Calculated properties

Q: What does a mean-field microkinetic model on RPBE//rev-vdW-DF2 (worse than guessing on published processes) give for molybdenum thermal ALD on the Mo(321) surface by alternating Mo(C6H6)2 and O3 pulses (doses: 10 Pa for 2 s then 100 Pa for 10 s, with 5 s purges) (remark: this model missed its lab check; the growth of metal is probably false, as such processes give oxides; every site acts as a step edge in the model; the precursor already loosens a ligand as it lands; the model has no sink for the precursor's carbon, so any that stays limits growth; saturation is unsure, as dense layers rebuild the surface; no growth of Mo, with solid Mo4O11 favoured; that may be false, as this functional puts deposition too far uphill; the lack of growth may be false, as a ligand can't leave in the model; a gap in growth may be false, as a full layer can jam in the model)?
A: The net Mo deposition per ALD cycle at 400 °C is 0.00 atoms/nm².

Q: What does a mean-field microkinetic model on RPBE//rev-vdW-DF2 (worse than guessing on published processes) give for AB-type thermal ALD of MoSi2 on silicon-terminated hexagonal MoSi2(10-11) (A = Mo(CO)6, B = SiH4) (doses: 10 Pa for 2 s then 100 Pa for 10 s, with 5 s purges) (remark: this model missed its lab check; the model has no sink for the precursor's carbon, so any that stays limits growth; no growth of MoSi2; that may be false, as this functional puts deposition too far uphill)?
A: The net Mo deposition per ALD cycle at 100 °C is 0.00 atoms/nm², the net Si deposition per ALD cycle at 100 °C is 0.00 atoms/nm², the net Mo deposition per ALD cycle at 200 °C is 0.00 atoms/nm², the net Si deposition per ALD cycle at 200 °C is 0.00 atoms/nm², the net Mo deposition per ALD cycle at 300 °C is 0.00 atoms/nm² and the net Si deposition per ALD cycle at 300 °C is 0.00 atoms/nm².